First-principles data

Crystal & Space group & Case & Theory & Defect formation energy [eV] \\
\hline
ordered HfGe$_{0.5}$Si$_{0.5}$O$_{4}$ & I-4 & neutral Si-on-Hf antisite defect (Si$_{Hf}$) (site 2 of 2), 24-atom host supercell, chemical potentials taken from the elemental phases & GGA-PBE & 6.80 \\
ordered Hf$_{0.5}$Zr$_{0.5}$SeTe & P2/m & neutral Zr-site vacancy (V$_{Zr}$), 24-atom host supercell, chemical potentials taken from the elemental phases & GGA-PBEsol & 5.21 \\